cubic double perovskite Sr<sub>2</sub>AlNbO<sub>6</sub>, substitutional Zn on the Al site (Zn<sub>Al</sub>), site fraction 1/4
functional: DD-RSH-CAM
calculated largest gap near E<sub>F</sub>: 4.262 eV
calculated electronic gap between occupied and empty levels: 0.000 eV
largest single-site spin moment (m<sub>max</sub>): 0.169 μB